Calculated properties

Crystal, Symmetry, System, Functional, Mean bond length d_N–Si from the defect N to its 3 nearest Si atoms (64-atom host supercell) [Å]
diamond cubic silicon, Fd-3m, "pair made of a substitutional N impurity and a substitutional Se impurity, C3v-symmetric defect, net charge +1", PBEsol at r²SCAN's lattice, 1.840